Computed values

Al$_{2}$MoRu$_{3}$ [Cmmm] was studied in DFT-PBEsol, where its formation energy equals -0.48 eV/atom.
A (10$\bar{1}$1) slab of Cu$_{2}$PdSn$_{4}$ [R$\bar{3}$m] (t$_{film}$ = 7.3 Å) was studied in DFT-PBEsol, where its work function equals 4.25 eV.
Within DFT-PBEsol, Y2Sc2In2O [I4/mmm] is found to have a formation energy of -1.29 eV/atom.
A lithium atom occupying a gallium lattice site (next to 6 Cd and 3 Gd) in CdGaGd [P31m] (1-in-9 replacement) was studied in DFT-PBEsol, where its lattice constant a equals 7.173 Å, its lattice constant c equals 4.389 Å, its mean distance from the doped site to its 9 nearest neighbours equals 2.854 Å and its change in volume per atom equals -0.056 %.
Within DFT-HSE06, Sr2Bi3 [Immm] is found to have a density of states within about 0.2 eV of the Fermi level of 0.389 states/eV per atom.
Within DFT-r2SCAN, a potassium atom occupying a strontium lattice site in AtBaBiSr [R3m] (1-in-7 replacement) is found to have a lattice constant a of 5.055 Å, a lattice constant c of 25.00 Å, a mean distance from the doped site to its 6 nearest neighbours of 3.640 Å and a change in volume per atom of 0.606 %.
Within OFR2, Al$_{3}$IrMo$_{3}$Pt [P3] is found to have a density of states within about 0.4 eV of the Fermi level of 0.770 states/eV per atom.
Within HSE12s, ScPd2Ga [P63/mmc] is found to have a density of states within about 0.2 eV of the Fermi level of 0.543 states/eV per atom.